| compound | theory | remark | minimum activation energy for surface diffusion by hopping [eV] |
|---|---|---|---|
| In_1 on Ta(110) | r²SCAN+rVV10 | this method missed its lab check on barriers | 0.140 |